Calculated properties

| formula | symmetry | functional | DOS near E$_F$ (about ±0.2 eV) [states/eV per atom] |
|---|---|---|---|
| InAl2As2Bi | P3m1 | r²SCAN+SOC | 0.143 |